Simulation summary

Cr8FeSi3 in P42/mmc
functional: r2SCAN
E$_f$: -0.12 eV atom⁻¹

BaReO$_3$ in P6$_3$/mmc, #194, (10$\bar{1}$1) facet
functional: r2SCAN
remark: may be polar
surface energy σ: 1.23 J m⁻²

RbNiO2 in I-42d, double counting: following, bands: pbesol, kelvin: 600
functional: PBEsol+DMFT at 600 K
magnetic-ion contribution to the states at the poorer edge of that gap: 39 %

Ba$_3$Mg$_4$Cd$_2$Bi$_6$ in C2/m, #12
functional: r2SCAN
crystallographic density D$_x$: 6.39 g cm⁻³
energy relative to competing phases: 2 meV atom⁻¹
cohesive energy: 2.64 eV atom⁻¹